First-principles data

According to GGA-PBEsol, orthorhombic ZrCu2Ni2Ga [Imm2] (+1% biaxial strain in (001), no Poisson relaxation) has an electronic density of states near the Fermi level (within about 0.2 eV) of 0.714 states/eV per atom, an E_strain of 2.938 meV per atom and an average in-plane normal stress (+ tensile, − compressive) of 3.494 GPa.
At the r2SCAN meta-GGA level, trigonal Cs3Nb2BiO9 [P-3m1] shows a formation enthalpy of -2.03 eV per atom.
According to GGA-PBEsol, KHBr2 [R-3m] has a calculated band-gap energy of 4.58 eV.
According to r2SCAN meta-GGA, orthorhombic Ga3PN2 [Cmc2_1] has a lowest optical phonon frequency at Γ (imaginary shown as negative) of 115.4 cm⁻¹.
At the rev-vdW-DF2 level, Rb3KH4 [Pm-3m] shows a formation enthalpy of -0.10 eV per atom.
At the MACE-MPA-0 (machine-learned potential) level, tetragonal Ca2ScO3Cl [P4/nmm] (remark: without LO-TO splitting) shows a highest optical phonon frequency at Γ of 691 cm⁻¹.
At the PET-OMat-S+D3(BJ) (machine-learned potential) level, orthorhombic AuC4N3 [Ima2] shows a lowest optical phonon frequency at Γ (imaginary shown as negative) of -115.6 cm⁻¹.
According to MACE-MPA-0 (machine-learned potential), Na2InSbBr6 [R3] has a c44 of 6.36 GPa, a frequency of the highest optical mode at Γ in the computed cell of 163.4 cm⁻¹, a Poisson's ratio ν_H in the Hill approximation of 0.355, a longitudinal wave velocity of the polycrystalline aggregate of 2.477 km/s, a transverse wave speed c_T in a polycrystalline solid of 1.175 km/s and a Debye temperature from elastic wave velocities of 120.0 K.
According to HSE06 hybrid DFT, monoclinic SrCuIn [C2/m] has a formation enthalpy of -0.29 eV per atom.
At the HLE16 level, tetragonal Sr2AlTaO6 [I4/m] shows a mean clamped-ion dielectric constant of 3.962, a n_avg (long-wavelength limit, mean over directions) of 1.990 and a birefringence Δn (n_e − n_o) of 0.001.
At the PET-OMat-S (machine-learned potential) level, Cd2GeSiSb4 [I-4] (at 3 GPa) (remark: without LO-TO splitting) shows a highest optical phonon frequency at Γ of 332 cm⁻¹.
According to GGA-PBEsol, rhombohedral NaIrF6 [R-3] (uniaxial [1-100] strain of +3%) (remark: without LO-TO splitting) has a highest optical phonon frequency at Γ of 661 cm⁻¹.
According to GGA-PBEsol, orthorhombic B2S3 [Cmc2_1] (uniaxial [100] strain of +1%) has a low-frequency dielectric constant of 8.6.
According to GGA-PBEsol, RbNa2Bi [Fm-3m] (remark: doubtful: two programs disagree under PBEsol) has a V/N of 31.6 Å3/atom.
At the DFT-LDA level, orthorhombic ordered In0.25Al0.75Sb [Amm2] shows a V/N of 29.6 Å3/atom.
According to PET-MAD-S 1.6 (machine-learned potential), trigonal CsRbSeF6 [P3m1] has a V/N of 17.6 Å3/atom.